Computed values

At the r²SCAN level, HfNiRh6 (P4/mmm) shows a maximum atomic magnetic moment μ_max of 0.92 μ_B, a Js of 0.19 T, an absolute DOS spin polarization at EF of 35 % and an energy of the lowest non-ferromagnetic order relative to the ferromagnetic state of 6.5 meV per magnetic atom. At the r²SCAN level, Rh2H3 (P-4m2) (remark: the magnetic order is undecided) shows a maximum atomic magnetic moment μ_max of 0.11 μ_B, a Js of 0.09 T, an absolute DOS spin polarization at EF of 40 % and an energy of the lowest non-ferromagnetic order relative to the ferromagnetic state of 0.9 meV per magnetic atom.